First-principles data

La3Na3S3Te2Se in Cm, #8 by HISS => K0 35 GPa
In2Tl3Cl2Br3 in Cm, #8, +2.4% (001) biaxial strain, out-of-plane dimension fixed by hybrid DFT (HSE06) => calculated direct gap Eg,dir 2.721 eV, E_strain 4.815 meV/atom, mean biaxial stress (tension positive) 0.820 GPa